Computed values

r2SCAN with half a core hole gives an O atom (neighbours Zn at 1.98 Å (which has 4 O), In at 2.03 Å (4 O), In at 2.13 Å (6 O); 2.42 Å from the defect) at an O vacancy (charge +2; the missing O was bonded to 1 In, 1 Ga and 2 Zn; nearest metals Zn at 2.1 Å, Zn at 2.3 Å, In at 2.5 Å, Zn at 3.0 Å and Ga at 3.1 Å) in a-InGaZnO4 (cooling rate 3 K/ps) (remark: such values missed their lab check; a learned potential made the glass; includes a lasting rearrangement of the glass) an O K-edge XAS onset shift vs. the same atom in the defect-free structure of -0.48 eV and an E_centroid(with defect) − E_centroid(without defect) for the same atom's O K-edge absorption of -0.62 eV.